Computed values

Calculations on an In atom (bonded to 5 O; 2.58 Å from the defect) at interstitial H (charge -1; as a hydroxyl; nearest metals Zn at 2.4 Å, In at 2.6 Å, In at 2.6 Å, In at 2.9 Å and Zn at 3.2 Å) in underdense amorphous InGaZnO$_{4}$ of density 4.75 g/cm³ with LAK on r²SCAN geometries (remark: such values missed their lab check, which had only other elements; a learned potential made the glass; it may ionize in a larger cell; metals trap two of the electrons, and in HSE06 such forms are almost never as stable as charge +1) yield a ¹¹⁵In NQCC (C_Q) of -166 MHz.